Calculations on Ni3Zn (space group Pm-3m, cubic) with r²SCAN yield an electric field gradient Vzz at Ni of -0.49 ×10²¹ V/m², an asymmetry parameter of the electric field gradient at Ni of 0.00, a Ni quadrupolar coupling constant CQ (absolute value) of 1.92 MHz, a Ni NQR frequency ν_NQR (highest line) of 0.961 MHz and an electric field gradient Vzz at Zn of 0.00 ×10²¹ V/m².

With r²SCAN, we obtain for Ca2Mg2NiAs3 (space group P63/mmc, hexagonal) a heat of formation of -1.01 eV per atom.

With r²SCAN, we obtain for Pd4GaBi (space group Pmna, orthorhombic) a first-neighbor distance r(Pd–Ga) of 2.51 Å and a first-neighbor distance r(Pd–Bi) of 2.79 Å.

Calculations on V6WCo (space group Pm-3) with r²SCAN yield an electric field gradient Vzz at V of 3.63 ×10²¹ V/m², an asymmetry parameter of the electric field gradient at V of 0.53, a V quadrupolar coupling constant CQ (absolute value) of 4.57 MHz, a V NQR frequency ν_NQR (highest line) of 0.950 MHz, an electric field gradient Vzz at W of 0.00 ×10²¹ V/m² and an electric field gradient Vzz at Co of 0.00 ×10²¹ V/m².

Calculations on CaMgSn5 (space group Cmmm, orthorhombic) with r²SCAN yield an imaginary part of the dielectric constant due to interband transitions at 3 eV of 8.2 and an imaginary part of the dielectric constant due to interband transitions at 5 eV of 4.0.

Calculations on Sn3GeTe4 (space group P4/mmm, tetragonal) with r2SCAN+rVV10 yield a mean net atomic charge of Sn from Bader analysis of 0.68 e, a mean net atomic charge of Ge from Bader analysis of 0.45 e and a mean net atomic charge of Te from Bader analysis of -0.63 e.

With r²SCAN, we obtain for SrMg5Ge3 (space group Cmcm, orthorhombic) a 4s orbital population per Ge atom (occupied states) of 1.7, a mean energy of the filled germanium 4s states measured from the Fermi level of -8.47 eV, a 4p orbital population per Ge atom (occupied states) of 4.5 and a mean energy of the filled germanium 4p states measured from the Fermi level of -2.27 eV.

Calculations on LaY5Se6 (space group C2/m) with r²SCAN yield an imaginary part of the dielectric constant due to interband transitions at 0.5 eV of 13, an imaginary part of the dielectric constant due to interband transitions at 0.75 eV of 4.4, an imaginary part of the dielectric constant due to interband transitions at 1 eV of 2.9, an imaginary part of the dielectric constant due to interband transitions at 1.25 eV of 2.3, an imaginary part of the dielectric constant due to interband transitions at 1.5 eV of 2.1 and an imaginary part of the dielectric constant due to interband transitions at 2 eV of 2.3.

With r2SCAN+rVV10, we obtain for EuI2 (space group Pnma, orthorhombic) a magnetic moment of 2.33 Bohr magnetons per atom.

With r²SCAN, we obtain for CaIr6Ga12 (space group R-3m, rhombohedral) an electric field gradient Vzz at Ca of -1.25 ×10²¹ V/m², an asymmetry parameter of the electric field gradient at Ca of 0.00, a Ca quadrupolar coupling constant CQ (absolute value) of 1.23 MHz and a Ca NQR frequency ν_NQR (highest line) of 0.264 MHz.

With r²SCAN, we obtain for AcRePO (space group P4/nmm, tetragonal) a mean net atomic charge of Ac from Bader analysis of 2.13 e, a mean net atomic charge of Re from Bader analysis of 0.22 e, a mean net atomic charge of P from Bader analysis of -0.92 e and a mean net atomic charge of O from Bader analysis of -1.43 e.

Calculations on C14H12N2O (space group P-1) with HSE yield a calculated bandgap energy of 3.46 eV.

Calculations on TiNbC (space group P3m1, trigonal) with r²SCAN yield a 3d orbital population per Ti atom (occupied states) of 2.8, a mean energy of the filled titanium 3d states measured from the Fermi level of -2.07 eV, a 4d orbital population per Nb atom (occupied states) of 4.1, a mean energy of the filled niobium 4d states measured from the Fermi level of -2.48 eV, a 2p orbital population per C atom (occupied states) of 3.3 and a mean energy of the filled carbon 2p states measured from the Fermi level of -3.84 eV.

Calculations on MgPd12Ga3 (space group P4/mmm) with r²SCAN yield a real part of the dielectric function at 633 nm of -2.4 and an Im(ε) at 633 nm of 28.

With r²SCAN, we obtain for Ta4Fe7Ge6 (space group Im-3m, cubic) a volume of 13.8 Å³/atom.

With r²SCAN, we obtain for Nb11W (space group Immm, orthorhombic) a R(450 nm) of 57 %, a R(550 nm) of 55 %, a R(633 nm) of 57 % and a R(650 nm) of 58 %.